cyclo[C(CH3)CH2CH2CH2CH2] adsorbed on Hf/N-terminated HfN(100)
functional: rev-vdW-DF2
shortest C–Hf bond length between adsorbate and surface: 2.37 angstrom
maximum C–C bond distance in the adsorbate: 1.55 angstrom